DFT results

Calculations on ordered Ir2Si0.25Ge0.75 [No. 6] with DFT (r2SCAN) yield a mean Si–neighbor distance (7 nearest neighbors) of 2.484 angstrom and a mean Ge–neighbor distance (7 nearest neighbors) of 2.531 angstrom.